a 5-atom Pt cluster on monolayer 1T-PtSe2, unreacted with the surface by rev-vdW-DF2 (remark: the same calculation in r2SCAN+rVV10 missed its lab check; rests on an intact structure that is metastable against reacting with the surface) -> energy of the heaped or upright form less the flat-lying form -0.66 eV